Simulation summary

gaseous CH2CHNCCH2, 10 Pa diluted in 100 Pa N$_2$ / unimolecular rate theory on r2SCAN-D4//PBE0-D3(BJ) (remark: the same calculation in ωB97M-V missed its lab check on main-group rates; faster routes may be missing) / upper-limit log10 k$_{tot}$ (k$_{tot}$ in s⁻¹), single-step unimolecular dissociation, all channels, 100 °C -18.3 / upper-limit log10 k$_{tot}$ (k$_{tot}$ in s⁻¹), single-step unimolecular dissociation, all channels, 200 °C -10.7 / upper-limit log10 k$_{tot}$ (k$_{tot}$ in s⁻¹), single-step unimolecular dissociation, all channels, 300 °C -6.0 / upper-limit log10 k$_{tot}$ (k$_{tot}$ in s⁻¹), single-step unimolecular dissociation, all channels, 400 °C -2.9 / conservative (lower-bound) decomposition temperature, total one-step unimolecular rate of 0.01 s⁻¹ 435 °C